Calculated properties

GGA-PBEsol run on O segregated at the Σ5 (310)[001] symmetric tilt grain boundary in bcc W, one solute atom per 0.79 nm² (remark: the same calculation in r2SCAN missed its lab check) finished: energy change on moving the solute from an interstitial site in bulk W to the most stable segregation site = -2.66 eV